Simulation summary

wurtzite GaN doped with 8.33% Lu on the cation sites, stress-free, one quasi-random Ga44Lu4N48 cell; r²SCAN+rVV10 (remark: this method missed its lab check); optical permittivity perpendicular to c 5.52; optical permittivity along c 5.69
B-doped wurtzite AlN with B on 8.33% of cation sites, filling adjacent (0001) planes one after another, stress-free, Al44B4N48 cell; LDA (remark: the same calculation in r2SCAN+rVV10 missed its lab check); optical permittivity perpendicular to c 4.55; optical permittivity along c 4.73
lithium- and silicon-codoped wurtzite GaN, with 8.33% and 16.7% of cation sites occupied, respectively, stress-free, one quasi-random Ga36Si8Li4N48 cell; LDA (remark: the same calculation in r2SCAN+rVV10 missed its lab check); optical permittivity perpendicular to c 5.40; optical permittivity along c 5.56
wurtzite Al0.67Sc0.33N doped with 12.5% Y on the cation sites, stress-free, one quasi-random Al26Sc16Y6N48 cell; LDA (remark: the same calculation in r2SCAN+rVV10 missed its lab check); optical permittivity perpendicular to c 5.77; optical permittivity along c 6.05
wurtzite AlN with Li on 8.33% of the cation sites and P on 8.33% of the cation sites, stress-free, one quasi-random Al40Li4P4N48 cell; PBEsol (remark: the same calculation in r2SCAN+rVV10 missed its lab check); optical permittivity perpendicular to c 4.69; optical permittivity along c 4.99
beryllium- and titanium-codoped wurtzite AlN, with 25% and 25% of cation sites occupied, respectively, stress-free, one quasi-random Al24Be12Ti12N48 cell; HSE06 (remark: the same calculation in r2SCAN+rVV10 missed its lab check); optical permittivity perpendicular to c 5.23; optical permittivity along c 5.51
wurtzite AlN with Hf on 6.25% of the cation sites and compensating vacancies on 2.08% of the cation sites, (0001) film at +3% biaxial strain, one quasi-random Al44Hf3N48 cell; r²SCAN+rVV10 (remark: this method missed its lab check); optical permittivity perpendicular to c 4.47; optical permittivity along c 4.64
wurtzite GaN with Ca on 16.7% of the cation sites and Ge on 16.7% of the cation sites, stress-free, one quasi-random Ga32Ca8Ge8N48 cell; HSE06 (remark: the same calculation in r2SCAN+rVV10 missed its lab check); optical permittivity perpendicular to c 5.21; optical permittivity along c 5.29
wurtzite GaN doped with 8.33% In on the cation sites, (0001) film at -1% biaxial strain, one quasi-random Ga44In4N48 cell; LDA (remark: the same calculation in r2SCAN+rVV10 missed its lab check); optical permittivity perpendicular to c 5.75; optical permittivity along c 6.02